Computed values

Calculations on chlorine substituting for oxygen in amorphous gallium zinc oxide with Ga:Zn = 1:5 (averaged over sites, E_F = CBM, ½Cl2 and ½O2 references) with HSE06 (remark: a learned potential made the glass; not checked against measurements) yield a formation energy (charge +1) of 1.71 eV.
With optB88-vdW//rev-vdW-DF2, we obtain for SiH3SiH2 adsorbed on an Ir(111) slab already carrying 2.5 Me-amd per nm² (1.61 nm² cell, Me-amd: N,N'-dimethylacetamidinate) (remark: the same calculation in rev-vdW-DF2 missed its lab check on clean surfaces; a bond is so stretched that an adsorbate may be little more than its pieces) a formation energy (against SiH4(g) and H2(g)) of -1.91 eV.